Computed values

According to harmonic transition-state theory on RPBE//rev-vdW-DF2, the conversion of surface-bound CH3CH2I to surface-bound CH2CH2I and one H adatom on Mo(110) with acac preadsorbed at an areal density of 2.3 nm⁻² (1.75 nm² cell, acac: acetylacetonate) (remark: the layer has a lower arrangement that the search missed; the path may rise further; any barrier to entering the layer is left out; only an estimate, as no saddle converged; may be too fast, as any rise to the separated fragments isn't counted; a reactant or product has no intact minimum; further bonds break past the saddle) has a log₁₀ of the reaction probability per gas-surface collision at 300 °C, without blocking by the layer of -13.7. At the PBEsol level, the band of the wag of H bonded to Ru and Si (the higher in wavenumber of 2 such; one mode per cell) at the reacting site before the step SiH3* → SiH2* + H* (earlier: SiH4 dissociates at its bond to H) on clean Ru(0001) (1.0 nm² supercell) (remark: not checked against measurements; other bonds also changed, which the equation doesn't show) shows an out-of-plane IR intensity per cell of 0.0 km/mol. According to r2SCAN, an O vacancy with 2 N in place of 2 O beside it near the interface of orthorhombic Hf0.5Zr0.5O2(100) on amorphous SiO2 (0.7 Å beyond interface 1, inside orthorhombic Hf0.5Zr0.5O2) (remark: one site in one model; a metastable level in HSE06; includes a wider rearrangement of the stack; the same calculation in HSE06 missed its lab check) has a (+1/0) charge transition level above the VBM of orthorhombic Hf0.5Zr0.5O2 of 1.58 eV. According to LAK on r²SCAN geometries, an O atom (bonded to 2 In and 1 Zn; 2.44 Å from the defect) at interstitial H (charge -1; as a hydroxyl; nearest metals In at 2.4 Å, In at 2.7 Å, In at 2.7 Å, In at 3.0 Å and Ga at 3.2 Å) in amorphous In-Ga-Zn oxide (In:Ga:Zn = 3:1:1) (remark: such values missed their lab check; a learned potential made the glass; the structure isn't a minimum in HSE06; it may ionize in a larger cell; metals trap two of the electrons, and in HSE06 such forms are almost never as stable as charge +1; the sign means little, as η is near 1) has a ¹⁷O QCC (C_Q) of -4.70 MHz. According to B3LYP-D4/C-PCM, the aqueous oxidation of the Si-Si bond of SiF-Si at a corner of a ten-atom cage cut from silicon and capped with H, as on a (111) face (a cluster model of silicon) by H2O2 with F⁻ (3 additional explicit water molecules, 1 M preassociated etchant, stepwise oxidation) (remark: this method missed its lab check) has a free-energy increase ΔG at 25 °C between the two states identified by ωB97M-V as setting the barrier of 78.1 kJ/mol. At the r²SCAN ΔSCF on HSE06 geometries level, a Si atom (bonded to 1 O at 1.67 Å, 1 N at 1.71 Å and 2 Si at 2.34 Å; bonded to the added N; 1.2 Å into the Si from the interface) at a regular Si-Si bond with added NH (charge 0; 0.8 Å into the Si from the interface) in a stack of nitrided SiO2/Si(001) (remark: atoms' shifts narrowly missed their lab check; one small model of the interface; the frozen core made Si's shifts 12% too large in test molecules) shows a Si 2p binding energy minus its mean over interior atoms of the silicon without the defect of 1.45 eV. According to rev-vdW-DF2, O* on Rh(211) with 5.6 pre-adsorbed C* per nm² (1.07 nm² surface supercell) (remark: the surface itself rearranges; the layer has a lower arrangement that the search missed) has a smallest bond length between O of the adsorbate and Rh of the surface of 1.99 Å. According to LAK on r²SCAN geometries, an O atom (bonded to 1 In and 3 Zn at 1.98 to 2.15 Å) in amorphous In-Ga-Zn oxide (In:Ga:Zn = 1:3:6) (defect-free, quenched sample 8) (remark: such values missed their lab check; a learned potential made the glass) has a ¹⁷O QCC (C_Q) of 1.73 MHz. According to HSE06 ΔSCF on r²SCAN geometries, an In atom (neighbours O at 2.02, 2.06, 2.11, 2.25 and 2.27 Å; nearest metal Zn at 3.14 Å; 2.31 Å from the defect) at an O vacancy (charge +2; the missing O was bonded to 2 In and 2 Zn; nearest metals Zn at 1.7 Å, In at 2.2 Å, In at 2.3 Å, Zn at 2.9 Å and Zn at 3.2 Å) in a-In-Zn-O (cation ratio In:Zn = 1:2) (remark: not checked against measurements; a learned potential made the glass; without the cell's charged background, about 0.2 eV higher per unit of positive charge) has a ΔBE(In 3d) relative to the In mean in the defect-free film of -0.02 eV. According to PBEsol ΔSCF on r²SCAN+rVV10 geometries, an S atom (in CH3O3S, which has no bond to the surface; bonded to 3 O and C; accepting an H bond from N) of reacted MeSO3H (split into CH3O3S (with no bond to the surface) and H (on N)) on a-Si2N2O with 1.7 NH2/nm², 3.4 OH/nm² and 3.4 NH/nm² (areal coverage of 0.85 per square nanometer) (remark: its lab check passed, but had no case like this; one small patch, and a learned potential made the glass; the surface is metastable, as it has a lower form; other products may be lower) has an EB(S 2p3/2) (adsorbate-free surface E_vac = 0, calibrated to one experimental line) of 172.18 eV. According to r²SCAN on HSE06 geometries, Os on Ga's site in zinc-blende GaAs in F-43m (charge 0, spin 1/2, about C3v symmetry, nucleus: As with 1 Os at 2.38 Å and 3 Ga at 2.46 to 2.49 Å, 2.38 Å from the atom with the most spin, mean of 3 alike) (remark: sensitive to the k-mesh) has a ⁷⁵As NQCC of -21.3 MHz and a N↑ − N↓ in the atom's Voronoi cell of 0.019 electrons. At the B2GP-PLYP-D3(BJ)//ωB97X-D3(BJ) level, the gas-phase dissociative electron attachment e⁻ + Si(OMe)3(Me-amd) → Si(OMe)3 + Me-amd⁻ (Me-amd: N,N'-dimethylacetamidinato) (remark: not checked against measurements) shows a 0 K thermochemical threshold energy of 2.72 eV. According to r²SCAN on HSE06 geometries, the bismuth–gold complex (Bi_Si–Au_Si) in diamond cubic silicon in Fd-3m, cubic (charge +1, spin 3/2, about C3v symmetry, nucleus: Si with 4 Si at 2.34 to 2.36 Å, 3.91 Å from the atom with the most spin, mean of 6 alike) (remark: the ground state is unsure; the isotropic part lacks core polarization) has an A_iso(²⁹Si) of -4.21 MHz and a ²⁹Si dipolar hyperfine coupling T (A∥ = a_iso + 2T) of -1.28 MHz. According to r²SCAN+rVV10, polar orthorhombic (Pca21) Hf0.75Zr0.25O2 with Ge on 6.25% of the cation sites (stress-free, one quasi-random Hf23Zr7Ge2O64 cell, uniform polarization reversal through the tetragonal structure) (remark: not checked against measurements) has a ferroelectric switching barrier of 36.7 meV per formula unit, an energy of the switched state relative to the initial state, with the dopant sites unchanged of 8.2 meV per formula unit and a c-axis spontaneous polarization, half the polarization change on switching of 44.9 μC/cm². At the DD-PBE0 + transition-state theory with r²SCAN prefactors level, H_i defect in amorphous In-Zn oxide, cation ratio In:Zn = 2:1 (sample mean) (remark: a learned potential made the glass; the activation energy is too high, to judge by measurements) shows a log10 of the defect diffusion coefficient in cm²/s for charge state +1 at 100 °C of -18.2, a log10 of the defect diffusion coefficient in cm²/s for charge state +1 at 200 °C of -14.6 and a log10 of the defect diffusion coefficient in cm²/s for charge state +1 at 300 °C of -12.3. At the RPBE//r²SCAN+rVV10 level, the etch step (*N)2(*NH)Si(OH) + HF(g) + NH3(g) → (*N)(*NH)SiF(OH) + *NH + NH3(g) (HF breaking the Si-N back bond (to *N), with NH3 as the proton's relay) on β-Si3N4(0001) surface with 6.0 OH groups and 6.0 NH groups per nm² (1.50 nm² supercell) (remark: not checked against measurements; the surface is metastable, as it has a lower form) shows a ΔE_rxn with reactants and products at infinite separation of 0.69 eV, a ΔE on going from isolated reactants to isolated products at the preferred site among those tested of 0.01 eV and a ΔE (separated reactants → adsorbed products) of 0.62 eV. According to rev-vdW-DF2, solid Co(C12H28NP2Se2)2 (C12H28NP2Se2 has SMILES CC(C)P(=[Se])(N=P([Se-])(C(C)C)C(C)C)C(C)C) (molecular crystal, space group P-1, Z = 2 in the primitive cell) has a Co-Se bond length (avg.) of 2.394 Å, a shortest intermolecular d(C···C) of 3.22 Å, a closest approach of carbon and hydrogen atoms in different molecules of 2.71 Å and a shortest intermolecular d(H···H) of 2.20 Å. At the binary-encounter-Bethe (BEB) theory on G0W0 levels//ωB97X-D3(BJ) level, gaseous Si(CF3)4 (name: tetrakis(trifluoromethyl)silane) (remark: this method missed its lab check) shows a maximum total electron-impact ionization cross section of 21.5 Å². At the LAK on r²SCAN geometries level, an O atom (bonded to 2 In and 1 Ga; 3.02 Å from the defect) at an O vacancy holding one H (charge +1; as H on metal; the missing O was bonded to 3 Ga; nearest metals Ga at 1.9 Å, Ga at 1.9 Å, Ga at 2.6 Å, In at 3.2 Å and Ga at 3.3 Å) in a-In-Ga-O (cation ratio In:Ga = 1:2) (remark: such values missed their lab check; a learned potential made the glass) shows a ¹⁷O QCC (C_Q) of 5.23 MHz. According to r2SCAN, molybdenum phosphide in P-6m2, hexagonal (WC-type, (0001)[1-100] shear, other stress components relaxed) has a change in volume when sheared to 1.4% strain of 0.0 %, a change in volume when sheared to 3.5% strain of 0.1 %, a change in volume when sheared to 7% strain of 0.4 %, a change in volume when sheared to 10.5% strain of 1.0 %, a change in volume when sheared to 14% strain of 1.7 % and a change in volume when sheared to 17.5% strain of 2.6 %. At the HSE06 level, the vacancy–magnesium complex (V_Al–Mg_Al) in rhombohedral lanthanum aluminate (lowest-energy configuration for each charge state) (remark: rough, as the host's stress is far from linear; the pair may not be bound; not checked against measurements) shows a pressure coefficient of the energy separation from the VBM up to the (-2/-4) level of 15 meV/GPa and a d(EC − ET)/dp, -2/-4 level of -24 meV/GPa. According to r²SCAN+rVV10, the band of the bend of OH bonded to Si (the highest in wavenumber of 3 such; one mode per cell) at the reacting site before the step O-H* + SiMe3(NEt2) → O-SiMe2(NEt2)* + CH4 on OH-terminated amorphous SiO2 (4.1 OH nm⁻²) (1.5 nm² supercell) (remark: such values missed their lab check in r2SCAN+rVV10; one small patch, and a learned potential made the glass) has a vibrational frequency in the harmonic approximation of 1142 cm^-1 and a harmonic frequency with H replaced by D of 856 cm^-1. At the r²SCAN molecular dynamics level, the recoil ejection of W from the surface of surface obtained by adding 4.7 F atoms per nm² to bare W(110) (θ = 0° kick along the outward normal to W, 11.67 eV, anchored by 10 W-W and 1 W-F bonds, 1.59 Å below the highest atom, 0.85 nm² cell, 0 K, single trajectory) shows a rise in potential energy 15.73 fs into the simulation of 1.29 eV, a rise in potential energy 33.07 fs into the simulation of 2.98 eV, a rise in potential energy 49.13 fs into the simulation of 4.62 eV, a rise in potential energy 72.01 fs into the simulation of 6.28 eV, a rise in potential energy 94.9 fs into the simulation of 7.62 eV and a rise in potential energy 124.32 fs into the simulation of 8.60 eV. At the LAK on r²SCAN geometries level, an In atom (bonded to 5 O at 2.04 to 2.23 Å) (the higher in coupling of 2 such) in amorphous In-Zn oxide (In:Zn = 5:1) (defect-free, quenched sample 5) (remark: such values missed their lab check, which had only other elements; a learned potential made the glass) shows a ¹¹⁵In C_Q of 131 MHz.